PBEsol gives the (10-10) surface of layered hexagonal AlN (P63/mmc) (11.4 Å film) a VBM depth below vacuum of 4.73 eV. In the lab, AlN (P63mc) shows an ionisation energy of 9.5 eV (air-exposed epitaxial film, unchanged after sputter and anneal, synchrotron ARUPS).
HSE06@PBE predicts that SiGe (001) (Pmma) (22.4 Å film, hydrogen-capped) has a VBM depth below vacuum of 4.85 eV.
PBE+D3(BJ) predicts that SiC₃ (112̄0) (R3m) (5.6 Å film) has a VBM depth below vacuum of 4.92 eV.
LDA predicts that SiSn (100) (Imm2) (6.3 Å film, hydrogen-capped) has a VBM depth below vacuum of 4.70 eV.
PBE predicts that the (010) surface of monoclinic ZrO2 (P21/c) (7.8 Å film) has a VBM depth below vacuum of 3.67 eV.
HSE06@PBE gives AlGa₂As₃ (010) (Imm2) (6.1 Å film) a VBM depth below vacuum of 5.62 eV.
HSE06@PBE predicts that rutile GeO₂ (100) (13.3 Å film) has a VBM depth below vacuum of 9.73 eV.
LDA gives AlScO₃ (112̄0) (R3c) (5.1 Å film) a VBM depth below vacuum of 6.70 eV.
RPBE predicts that AlInPAs (112̄0) (P3m1) (10.3 Å film) has a VBM depth below vacuum of 5.14 eV.
optB86b-vdW predicts that an ultrathin sheet of Ge₂SeS has a VBM depth below vacuum of 4.50 eV.
HSE06@PBE predicts that an ultrathin sheet of beta-PbO (2 layers) has a VBM depth below vacuum of 5.61 eV.
PBE+D3(BJ) predicts that the (11-20) surface of SiPb (P63mc) (4.4 Å film) has a VBM depth below vacuum of 4.68 eV.